DFT results

| crystal | case | functional | remark | stable charge state at the VBM of amorphous Al₂O₃ [e] | charge state of lowest formation energy at the conduction band minimum of amorphous Al₂O₃ [e] |
|---|---|---|---|---|---|
| O vacancy in the vicinity of the a-SiO₂/a-Al₂O₃ interface | 0.5 Å into the amorphous SiO2 from interface 1, at a site bonded to 1 Al + 1 Si | r2SCAN meta-GGA | one site in one model; shallow levels aren't counted | 2 | 0.00 |